Simulation summary

| Crystal | Symmetry | System | Theory | Remark | Result |
|---|---|---|---|---|---|
| HfO2 | Pca21 | N on O's site next to Sc on Hf's site, charge +3, at a 3-fold site of O, C1 symmetry, local vibrational mode: the 2nd highest of 2, an asymmetric O-N-O stretch | r2SCAN | - | KE(defect N)/KE(mode) 0.57; mode kinetic energy fraction on O at 1.37 Å from the defect's N 0.19; mode kinetic energy fraction on O at 1.36 Å from the defect's N 0.18 |
| 4H-silicon carbide | P6_3mc | phosphorus–magnesium complex (PC–MgSi), 4H polytype, charge +1, nearly C3v symmetry, local vibrational mode: the 3rd highest of 3, mostly of atoms other than the defect's Mg, 2-fold degenerate, in a phonon gap | r2SCAN | the ground state's spin is unsure | mode kinetic energy fraction on the smaller contributor of 2 nearby Si atoms 0.02 |